Computed values

## antipolar o-ZrO2 (211) film (Pbca, freestanding, 2 cation layers thick), pristine surface, indexed using lattice parameters 10.1, 5.3 and 5.1 Å
r2SCAN+rVV10 results
remark: not checked against measurements
energy of the parent bulk crystal relative to the bulk monoclinic (P21/c) phase: 21.0 meV per cation